First-principles data

When In2AlP2N in Cm is calculated with DFT (r2SCAN), the mean distance from the N site to its 4 nearest neighbours is 2.143 Å. When Ga3In2N4Sb in Cm is calculated with DFT (r2SCAN), the mean distance from the N site to its 4 nearest neighbours is 2.080 Å. We ran DFT (r2SCAN) on In4PN3 in Cm and found that its mean distance from the N site to its 4 nearest neighbours is 2.213 Å. We ran DFT (r2SCAN) on InGa3N3As in Cm and found that its mean distance from the N site to its 4 nearest neighbours is 2.050 Å. We ran DFT (r2SCAN) on In2Ga5N4As3 in Cm and found that its mean distance from the N site to its 4 nearest neighbours is 2.071 Å. When InAl3As3N in Pm is calculated with DFT (r2SCAN), the mean distance from the N site to its 4 nearest neighbours is 2.062 Å. When In2Al2NAs3 in Cm is calculated with DFT (r2SCAN), the mean distance from the N site to its 4 nearest neighbours is 2.176 Å. We ran DFT (r2SCAN) on Ga3AlAsN3 in Pm and found that its mean distance from the N site to its 4 nearest neighbours is 2.015 Å.